Silicon-site manganese (Mn_Si) in 4H-SiC in P63mc (4H polytype, charge -1, spin 2, on the quasi-cubic site of Si, about Cs symmetry, nucleus: Si with 4 C at 1.85 to 1.90 Å, 3.12 Å from the atom with the most spin, mean of 2 alike) was studied in HSE, where its net unpaired spin inside the atomic Voronoi polyhedron equals 0.018 electrons, its s-projected spin magnetization within the atom's PAW sphere equals 0.004 electrons and its p-orbital spin population in the atom's PAW sphere equals 0.007 electrons.
wurtzite GaN alloyed with Mg and Ti at 4.17% and 4.17% of the cation sites, respectively (stress-free, one quasi-random Ga44Mg2Ti2N48 cell, lowest unconstrained path found for polarization reversal in 48 formula units) was studied in r2SCAN+rVV10 (remark: not checked against measurements), where its barrier height for polarization switching equals 112.6 meV per formula unit.
H at the coherent Ir(111)/Ru(0001) interface (one solute atom per 0.77 nm², matched at 1:1 surface cells, rotated by 0°, Ru strained by 0.5% and 0.5%) was studied in r²SCAN (remark: not checked against measurements; an idealized interface, with no sites tried inside the Ru), where its impurity segregation energy at the preferred site with respect to an interstitial position in bulk Ir (negative = exothermic) equals -0.37 eV.
the aqueous cleavage of the Si-O bond of SiH3-OSiH3 (a cluster model of hydrogen silsesquioxane) by water (3 further explicit waters, in pure water, associative path) was studied in ωB97M-V/C-PCM//B3LYP-D4 (remark: this method missed its lab check), where its ΔG(separated reactants → reactant complex) at 25 °C equals 31.4 kJ mol⁻¹, its G_rel of the intermediate (adduct, 25 °C, separated reactants as reference) equals 96.4 kJ mol⁻¹ and its Gibbs free energy of the product complex relative to the separated reactants at 25 °C equals 30.3 kJ mol⁻¹.